Simulation summary

1. molybdenum sulfide MoS$_{2}$, struck S lattice atom, 2H polytype, bonded to 3 Mo, 150-atom supercell at 0 K, r2SCAN+rVV10 lattice, recoil along [-0.11 -0.89 1 -0.55], 104° off a bond direction, passing 1.1 Å from the S atom 4.7 Å ahead: r2SCAN molecular dynamics (remark: not checked against measurements; from the kinematics of one head-on collision with a free atom) threshold H ion energy for any lasting displacement damage 116 eV, threshold He ion energy for any lasting displacement damage 34.7 eV, threshold B ion energy for any lasting displacement damage 18.2 eV, threshold F ion energy for any lasting displacement damage 14.7 eV, threshold Ar ion energy for any lasting displacement damage 13.9 eV, threshold As ion energy for any lasting displacement damage 16.3 eV